Simulation summary

Task: estimate the rSCAN result for In2Al2NSb3 [Amm2] (remark: doubtful: it includes the strain energy of another functional's geometry).
Answer: E_f -0.16 eV per atom

Task: estimate the DFT (LDA) result for Sc3Bi2AgSe8 [R3m] (remark: doubtful: it includes the strain energy of another functional's geometry).
Answer: E_f -0.99 eV per atom

Task: estimate the PET-OMat-S (machine-learned potential) result for Li3CeBi2 [P-3m1].
Answer: E_f -0.64 eV per atom

Q: What does DFT-HSE06 give for VWCu2 [Cmmm]?
A: The E_f is 0.35 eV per atom.

Task: estimate the DFT (LDA) result for Mg2AgInTe4 [I-42m].
Answer: E_f -0.51 eV per atom

Q: What does MACE-MPA-0 (machine-learned potential) give for Zr3ScAu4 [I4mm]?
A: The E_f is -0.53 eV per atom.

Task: estimate the MS0 result for La2AlPb [Amm2].
Answer: E_f -0.62 eV per atom

Task: estimate the DFT (LDA) result for InGa3PSbAs2 [Pmm2].
Answer: E_f -0.24 eV per atom

Task: estimate the DFT-PBEsol result for NiAu2AgIn [P3m1].
Answer: E_f 0.02 eV per atom

Task: estimate the DFT-HSE06 result for Y2ZnAl [Amm2] (remark: doubtful: it includes the strain energy of another functional's geometry).
Answer: E_f -0.43 eV per atom

Task: estimate the DFT (LDA) result for Zr4In2BO [P-3m1] (remark: doubtful: it includes the strain energy of another functional's geometry).
Answer: E_f -1.03 eV per atom

Task: estimate the DFT-r2SCAN result for MgHg5ZnTe7 [R3m].
Answer: E_f -0.36 eV per atom

Q: What does DFT-r2SCAN give for Ba2SbAsO6 [Fm-3m]?
A: The E_f is -2.09 eV per atom.

Q: What does rSCAN give for ordered GaP0.25As0.25Sb0.5 [Pmm2] (remark: doubtful: it includes the strain energy of another functional's geometry)?
A: The E_f is -0.30 eV per atom.

Task: estimate the PET-MAD-S 1.6 (machine-learned potential) result for Cd3HgZn3S7 [R3m].
Answer: E_f -0.79 eV per atom

Task: estimate the DFT (LDA) result for Li2CdSnBr6 [R3] (remark: doubtful: it includes the strain energy of another functional's geometry).
Answer: E_f -1.33 eV per atom

Task: estimate the DFT-HSE06 result for Mg3Hf2ZrIr3Al3 [Imm2].
Answer: E_f -0.76 eV per atom

Q: What does SevenNet-0 (machine-learned potential) give for Cd2Zr3O8 [C2/m]?
A: The E_f is -2.59 eV per atom.

Task: estimate the AM05 result for Zr2PdAu3 [P4mm].
Answer: E_f -0.71 eV per atom

Q: What does MS0 give for Ta2Ru [P4/mmm]?
A: The E_f is -0.30 eV per atom.

Q: What does DFT-PBEsol give for SiZrCN [R3m]?
A: The E_f is -0.54 eV per atom.

Task: estimate the SevenNet-l3i5 (machine-learned potential) result for Pb5S3Te2 [C2/m].
Answer: E_f -0.47 eV per atom

Q: What does r2SCAN+SOC give for SrPb5Te6 [C2/m]?
A: The E_f is -0.67 eV per atom.

Task: estimate the WC result for ordered Al0.5Ga1.5S2Te [Cm].
Answer: E_f -0.64 eV per atom